| Compound | Space group | Functional | Result |
|---|---|---|---|
| Sr2FeIr2 | Immm | r2SCAN meta-GGA | local magnetic moment on Ir 0.19 Bohr magnetons |
| PbHgNpCl6 | P-31c | r²SCAN+rVV10 | local magnetic moment on Np 2.90 Bohr magnetons |
| cubic intermetallic WFe4Al | F-43m | r2SCAN meta-GGA | local magnetic moment on W -0.69 Bohr magnetons; local magnetic moment on Fe 2.42 Bohr magnetons; local magnetic moment on Al -0.07 Bohr magnetons |
| orthorhombic lanthanum nickel antimonide (La2Ni9Sb) | Cmmm | r2SCAN meta-GGA | local magnetic moment on La -0.03 Bohr magnetons |
| CeBr2F | R3m | r²SCAN+rVV10 | local magnetic moment on Ce 0.95 Bohr magnetons |
| monoclinic YbZr(PO4)2 | C2 | r2SCAN meta-GGA | local magnetic moment on Zr 0.14 Bohr magnetons |
| hexagonal intermetallic Ti3Mn2Ga3 | P-62m | r2SCAN meta-GGA | local magnetic moment on Ti -0.66 Bohr magnetons; local magnetic moment on Mn 2.94 Bohr magnetons; local magnetic moment on Ga 0.03 Bohr magnetons |
| trigonal potassium copper manganese chloride (K3Cu2MnCl9) | P-3m1 | r²SCAN+U | local magnetic moment on Cu -0.42 Bohr magnetons; local magnetic moment on Mn 4.19 Bohr magnetons |
| orthorhombic intermetallic Ni2IrZn | Pmm2 | r2SCAN meta-GGA | local magnetic moment on Ir 0.07 Bohr magnetons |
| monoclinic Ba2CaCuGa2F14 | C2/c | r2SCAN meta-GGA | local magnetic moment on Cu 0.78 Bohr magnetons |
| rhombohedral sodium copper titanium sulfide (Na3CuTi3S8) | R-3m | r2SCAN meta-GGA | local magnetic moment on Cu 0.33 Bohr magnetons; local magnetic moment on Ti -0.24 Bohr magnetons |
| trigonal cesium strontium manganese bromide (CsSrMn2Br8) | P-3 | r²SCAN+U+rVV10 | local magnetic moment on Mn 4.27 Bohr magnetons |
| RbFeCrF6 | C2 | r²SCAN+U | local magnetic moment on Fe 3.50 Bohr magnetons; local magnetic moment on Cr 2.41 Bohr magnetons |
| rhombohedral protactinium tin chloride (PaSnCl6) | R-3 | r²SCAN+rVV10 | local magnetic moment on Pa 0.93 Bohr magnetons |
| cubic barium ytterbium tantalum oxide (Ba2YbTaO6) | Fm-3m | r2SCAN meta-GGA | local magnetic moment on Yb 0.94 Bohr magnetons |
| Na2UTi2S6 | C2/m | r2SCAN meta-GGA | local magnetic moment on U 1.95 Bohr magnetons; local magnetic moment on Ti 0.71 Bohr magnetons |
| Rb2SrMnF6 | Fm-3m | r²SCAN+U | local magnetic moment on Mn 4.26 Bohr magnetons |
| monoclinic intermetallic Ba8IrPt2In | P2/m | r2SCAN meta-GGA | local magnetic moment on In 0.07 Bohr magnetons |
| rhombohedral intermetallic Sc3CoNi8 | R3m | r2SCAN meta-GGA | local magnetic moment on Co 1.87 Bohr magnetons |
| tetragonal cesium sodium manganese fluoride (Cs2NaMnF6) | I4/mmm | r²SCAN+U | local magnetic moment on Mn 3.32 Bohr magnetons |
| tetragonal lithium strontium niobium fluoride (Li2SrNbF8) | I-4 | r2SCAN meta-GGA | local magnetic moment on Nb 0.56 Bohr magnetons |
| rhombohedral thallium silver plutonium sulfide (Tl4AgPu3S8) | R-3m | r²SCAN+rVV10 | local magnetic moment on Ag -0.06 Bohr magnetons; local magnetic moment on Pu 4.32 Bohr magnetons |
| YZn | Pnma | r2SCAN meta-GGA | local magnetic moment on Y 0.14 Bohr magnetons |
| monoclinic gadolinium iridium chloride (GdIrCl6) | C2 | r²SCAN+rVV10 | local magnetic moment on Gd 6.93 Bohr magnetons |